Computed values

compound & symmetry & case & functional & remark & result \\
\hline
ScPtNi2 & P4/mmm & at 10 GPa & DFT (r2SCAN) & - & density of states within about 0.2 eV of the Fermi level 0.551 states/eV per atom; mean Fermi velocity 3.196 10⁵ m/s; spin polarisation near the Fermi level -68.90 %; largest spin moment on one atom 0.394 μB \\
Ag4Br5Fr & Immm & - & DFT (r2SCAN) & doubtful & hole mass (harmonic mean over directions) 0.694 m_e \\